MgTi6Al (P-6m2) / DFT-PBE / formation energy from the elements: -0.06 eV per atom
SrSb3 (C2/m, no. 12) / r²SCAN+rVV10 / formation energy from the elements: -0.61 eV per atom
Cs3Cu2Br5 (P2_1/m, no. 11) / r²SCAN+rVV10 / formation energy from the elements: -1.37 eV per atom
ZrIr2Cu (P4/mmm, no. 123) / DFT-r2SCAN / formation energy from the elements: -0.59 eV per atom
Sr2SiS4 (Ama2) / DFT-r2SCAN / formation energy from the elements: -1.80 eV per atom
ZrSiBr (P4/nmm) / optB86b-vdW / formation energy from the elements: -0.89 eV per atom
Cs2ZrTe3 (C2/m, no. 12), spin-restricted / DFT-PBE / formation energy from the elements: -1.03 eV per atom
Zr5Os3C (P4/nmm, no. 129) / DFT-r2SCAN / formation energy from the elements: -0.64 eV per atom
Rb2PdO2 (Immm, no. 71) / r²SCAN+rVV10 / formation energy from the elements: -1.18 eV per atom
AgCu2PS4 (Pmn2_1, no. 31) / DFT-r2SCAN / formation energy from the elements: -0.34 eV per atom
Co2(AsO4)Cl (P2_1/m, no. 11) / DFT-PBE / formation energy from the elements: -0.91 eV per atom
Sc3CrN4 (Pm-3m, no. 221) / DFT-PBE / formation energy from the elements: -1.49 eV per atom
LaBr (Fm-3m, no. 225) / DFT-PBE / formation energy from the elements: -1.23 eV per atom
KMn4AsSe3 (Pm) / DFT-r2SCAN / formation energy from the elements: -0.87 eV per atom
Hf5Ni4Rh2As6 (Cm) / DFT-r2SCAN / formation energy from the elements: -0.83 eV per atom
GdBi2O4F (P4/mmm, no. 123) / DFT-r2SCAN / formation energy from the elements: -2.30 eV per atom
VOF (P2_1/c, no. 14) / r²SCAN+rVV10 / formation energy from the elements: -2.99 eV per atom
Pr2Fe3Co6Si9 (I4/mmm, no. 139) / DFT-r2SCAN / formation energy from the elements: -0.50 eV per atom
Sr5Cr3Os3O17 (Cm, no. 8) / DFT-r2SCAN / formation energy from the elements: -2.23 eV per atom
Li4FeO5 (P-1, no. 2) / DFT-r2SCAN / formation energy from the elements: -1.75 eV per atom
Cs2O (P-62m) / DFT-PBE / formation energy from the elements: -0.86 eV per atom [experiment: Cs2O (hexagonal, R-3m): formation enthalpy -346 kJ/mol (298 K)]
LiWF5 (P4/n, no. 85) / DFT-r2SCAN / formation energy from the elements: -2.77 eV per atom
Y3Ag4Ge4 (Immm, no. 71) / DFT-r2SCAN / formation energy from the elements: -0.57 eV per atom
PbMnF4 (Fdd2, no. 43) / PBE+U / formation energy from the elements: -2.81 eV per atom
Lu2Ni3 (Cmce) / DFT-r2SCAN / formation energy from the elements: -0.44 eV per atom
Ni2O3 (R-3, no. 148) / r²SCAN+rVV10 / formation energy from the elements: -1.14 eV per atom [experiment: Ni2O3 (phase not stated): formation enthalpy -1.015 eV/atom]
orthorhombic LiMgN / DFT-PBE / formation energy from the elements: -0.63 eV per atom
Zr6Rh2Ag (I4/mcm, no. 140) / DFT-r2SCAN / formation energy from the elements: -0.38 eV per atom
NbB12 (Fm-3m) / DFT-PBE / formation energy from the elements: -0.04 eV per atom
Ag2MgSe2 (P-42m, no. 111) / DFT-r2SCAN / formation energy from the elements: -0.55 eV per atom
V3O7 (P2_1/m, no. 11) / r²SCAN+U / formation energy from the elements: -2.27 eV per atom [experiment: V3O7 (C2/c): formation enthalpy -2327.9 kJ/mol (298 K)]
LiHf2N2Cl2 (R-3m, no. 166) / DFT-r2SCAN / formation energy from the elements: -1.85 eV per atom